Simulation summary

When the gas-phase dissociative ionization e⁻ + TaCl5(NH3) → TaCl5⁺ + NH3 + 2 e⁻ is calculated with PBE0-D3(BJ)//ωB97X-D3(BJ) (remark: not checked against measurements), the thermodynamic energy threshold E$_{thr}$ at 0 K is 11.31 eV.
We ran PBE0-D3(BJ)//ωB97X-D3(BJ) on the gas-phase dissociative electron attachment e⁻ + EtOH → C2H5⁻ + OH (parent molecule: ethanol) (remark: not checked against measurements) and found that its thermodynamic energy threshold E$_{thr}$ at 0 K is 4.23 eV.
When the gas-phase dissociative electron attachment e⁻ + POF3 → POF2 + F⁻ is calculated with B2GP-PLYP-D3(BJ)//ωB97X-D3(BJ) (remark: not checked against measurements), the thermodynamic energy threshold E$_{thr}$ at 0 K is 2.62 eV.
When the gas-phase dissociative electron attachment e⁻ + PH2(SiMe3) → PH(SiMe3) + H⁻ is calculated with B2GP-PLYP-D3(BJ)//ωB97X-D3(BJ) (remark: not checked against measurements), the thermodynamic energy threshold E$_{thr}$ at 0 K is 2.87 eV.
We ran PBE0-D3(BJ)//ωB97X-D3(BJ) on the gas-phase dissociative electron attachment e⁻ + La(iPr-fmd) → La + iPr-fmd⁻ (iPr-fmd: N,N'-diisopropylformamidinato) (remark: not checked against measurements; a ground state's spin is unsure; an atom's spin-orbit lowering may be too small) and found that its thermodynamic energy threshold E$_{thr}$ at 0 K is 2.39 eV.
We ran ωB97M-V//ωB97X-D3(BJ) on the gas-phase electron-impact dissociative ionization Ge(GeH$_{3}$)Cl$_{3}$ + e⁻ → Cl⁺ + Ge(GeH$_{3}$)Cl$_{2}$ + 2e⁻ (remark: not checked against measurements) and found that its thermodynamic energy threshold E$_{thr}$ at 0 K is 16.82 eV.
We ran B2GP-PLYP-D3(BJ)//ωB97X-D3(BJ) on the gas-phase ion-pair formation e⁻ + AlMe2(OiPr) → AlMe2⁺ + OiPr⁻ + e⁻ (remark: not checked against measurements) and found that its thermodynamic energy threshold E$_{thr}$ at 0 K is 9.44 eV.
When dissociative electron ionisation of an isolated Mo(C$_{2}$H$_{4}$)(CO)$_{5}$ molecule into Mo(C$_{2}$H$_{4}$)(CO)$_{4}$⁺, neutral CO and 2 outgoing electrons is calculated with B2GP-PLYP-D3(BJ)//ωB97X-D3(BJ) (remark: not checked against measurements), the thermodynamic energy threshold E$_{thr}$ at 0 K is 9.45 eV.
We ran ωB97M-V//ωB97X-D3(BJ) on the gas-phase dissociative ionization e⁻ + BMe2(OCH2CF3) → BMe2⁺ + OCH2CF3 + 2 e⁻ (remark: not checked against measurements) and found that its thermodynamic energy threshold E$_{thr}$ at 0 K is 11.81 eV.
We ran r2SCAN-D4//ωB97X-D3(BJ) on the gas-phase dissociative ionization e⁻ + SbO2(OH) → SbO(OH)⁺ + O + 2 e⁻ (remark: not checked against measurements) and found that its thermodynamic energy threshold E$_{thr}$ at 0 K is 12.03 eV.
We ran ωB97M-V//ωB97X-D3(BJ) on the gas-phase dissociative electron attachment e⁻ + TeH(OEt) → Te(OEt) + H⁻ (remark: not checked against measurements) and found that its thermodynamic energy threshold E$_{thr}$ at 0 K is 1.84 eV.
When dissociative electron attachment to gas-phase AgO producing Ag⁻ and O is calculated with CCSD(T)//ωB97X-D3(BJ) (remark: not checked against measurements), the thermodynamic energy threshold E$_{thr}$ at 0 K is 0.65 eV.